Simulation summary

Q: What does ωB97M-V/SMD//B3LYP-D4 give for the second transition state in the aqueous cleavage of the Zr-N bond of Zr(OH)3-NH2 (a cluster model of the oxidised surface of a nitride of Zr) by HF with H3O⁺ (3 further explicit waters, etchant at 1 mol/L, its parts already together, a path on which the metal first binds the new group; at this point: Zr-N breaks)?
A: The Zr-N Wiberg bond order (bond to the leaving group) is 0.11, the IAO partial charge of the central Zr is 1.78 e and the IAO charge on the leaving N is -0.85 e.

Task: estimate the ωB97M-V/SMD//B3LYP-D4 result for the second intermediate in the aqueous cleavage of the Zr-N bond of Zr(OH)3-NHZr(OH)3 (a cluster model of the oxidised surface of a nitride of Zr) by HF2⁻ (3 further explicit waters, etchant at 1 mol/L, a path on which the metal first binds the new group; at this point: with the bond whole and a new group other than water on the metal).
Answer: Zr-N Wiberg bond order (bond to the leaving group) 0.45, IAO partial charge of the central Zr 1.77 e and IAO charge on the leaving N -1.00 e

Task: estimate the ωB97M-V/SMD//B3LYP-D4 result for the first transition state in the aqueous cleavage of the Zr-N bond of ZrF3-NHZr(OH)3 (a cluster model of the oxidised surface of a nitride of Zr) by F⁻ (3 further explicit waters, etchant at 1 mol/L, a path on which the metal first binds the new group; at this point: Zr-F forms).
Answer: Zr-N Wiberg bond order (bond to the leaving group) 0.49, IAO partial charge of the central Zr 1.86 e, IAO charge on the leaving N -1.00 e and Wiberg index for the partially formed Zr-F bond 0.07

Task: estimate the ωB97M-V/SMD//B3LYP-D4 result for the second intermediate in the aqueous cleavage of the Zr-N bond of Zr(OH)3-NH2 (a cluster model of the oxidised surface of a nitride of Zr) by H3PO4 (3 further explicit waters, etchant at 1 mol/L, a path on which the metal first binds the new group; at this point: with the bond whole and a new group other than water on the metal).
Answer: Zr-N Wiberg bond order (bond to the leaving group) 0.38, IAO partial charge of the central Zr 1.70 e and IAO charge on the leaving N -0.78 e